{"compound": "Au8In3Sn", "space_group": "#8", "method": "r2SCAN", "distance between the nearest gold and indium atoms [Å]": 2.67, "distance between the nearest gold and tin atoms [Å]": 2.73, "shortest Au–Au distance [Å]": 2.77}